hybrid DFT (HSE06) run on rhombohedral RbKSrCr2O8 (space group R3m, no. 160) finished: calculated band gap = 4.49 eV